Crystal & Space group & System & Theory & Result \\
\hline
BaCd2P2 & P-3m1, No. 164 & - & an independent-particle absorption spectrum (r²SCAN, shifted to HSE06's gap) & computed optical absorption edge minus bandgap 0.06 eV \\
RaV13O18 & P1, No. 1 & gap: own, wavelength: 227, thickness: 500 & r²SCAN+U & computed optical absorption edge minus bandgap 0.08 eV; computed Kane parameter E_p for the transition across the lowest direct bandgap 0.00 eV; RI at 227 nm 2.26; birefringence (λ = 227 nm) 0.094 \\
InNb3O9 & P21, No. 4 & gap: own, wavelength: 589, thickness: 500 & r²SCAN+rVV10 & computed optical absorption edge minus bandgap 0.36 eV; computed Kane parameter E_p for the transition across the lowest direct bandgap 0.18 eV; RI at 589 nm 2.53; birefringence (λ = 589 nm) 0.020 \\
Ga2TeSe2 & I41md, No. 109 & - & an independent-particle absorption spectrum (r²SCAN, shifted to HSE06's gap) & computed optical absorption edge minus bandgap 0.32 eV; birefringence (λ = 589 nm) 0.018; RI at 589 nm 2.78 \\
Rb5AsS4Br2 & Amm2, No. 38 & - & an independent-particle absorption spectrum (r²SCAN, shifted to HSE06's gap) & computed optical absorption edge minus bandgap 0.37 eV; birefringence (λ = 589 nm) 0.012; RI at 589 nm 1.80 \\
CaAl2Si2-type BaMg2As2 & P-3m1 & - & an independent-particle absorption spectrum (r²SCAN, shifted to HSE06's gap) & computed optical absorption edge minus bandgap 0.56 eV; birefringence (λ = 589 nm) 0.095; RI at 589 nm 3.41 \\
Sr2Hf3O8 & C2/m, No. 12 & gap: own, wavelength: 589, thickness: 500 & DFT (r2SCAN) & computed optical absorption edge minus bandgap 0.30 eV; computed Kane parameter E_p for the transition across the lowest direct bandgap 0.04 eV; RI at 589 nm 1.97; birefringence (λ = 589 nm) 0.091 \\
Li2TiTeO6 & Pnn2, No. 34 & - & an independent-particle absorption spectrum (r²SCAN, shifted to HSE06's gap) & computed optical absorption edge minus bandgap 0.40 eV; birefringence (λ = 589 nm) 0.115; RI at 589 nm 2.02 \\
PaTaO5 & Pbcm & - & an independent-particle absorption spectrum (r²SCAN, shifted to HSE06's gap) & computed optical absorption edge minus bandgap 0.45 eV; birefringence (λ = 589 nm) 0.112; RI at 589 nm 2.13 \\
BaBi2O6 & P-31m & gap: HSE06, wavelength: 589, thickness: 500 & an independent-particle absorption spectrum (r²SCAN, shifted to HSE06's gap) & computed optical absorption edge minus bandgap 0.50 eV; RI at 589 nm 2.04; birefringence (λ = 589 nm) 0.073 \\
Ca5Ga2As6 & Pbam, No. 55 & - & an independent-particle absorption spectrum (r²SCAN, shifted to HSE06's gap) & computed optical absorption edge minus bandgap 0.62 eV; birefringence (λ = 589 nm) 0.189; RI at 589 nm 3.62 \\
ordered In0.5Al0.5Sb & P-4m2, No. 115 & - & an independent-particle absorption spectrum (r²SCAN+rVV10, shifted to HSE06's gap) & computed optical absorption edge minus bandgap 0.10 eV \\